[CAM-B3LYP] BiO2 in P-1, triclinic, palladium substituting for bismuth (Pd_Bi) (6-fold site), 1 out of 12: theoretical E_gap (HOMO-LUMO) = 2.073 eV, total spin moment m_s of the cell = 1 Bohr magnetons, largest local spin magnetic moment μ_spin = 0.271 Bohr magnetons
[DFT-PBEsol] Au5Ag4Zn in P4/mmm, tetragonal (remark: without LO-TO splitting): highest optical phonon frequency at Γ = 180 cm^-1
[PET-OMAD-S (machine-learned potential)] Pd8GaTe2 (001) in P-1, triclinic, 12.7 Å thick film (remark: doubtful: the cells may differ in a second way, such as a distortion that only some of them made, so their differences needn't come from the stated change): surface energy γ = 0.99 J/m²
[HSEsol+SOC] WIr2Al8 (001) in Immm, orthorhombic, 5.5 Å thick film (remark: doubtful: it includes the strain energy of another functional's geometry): surface energy γ = 2.22 J/m²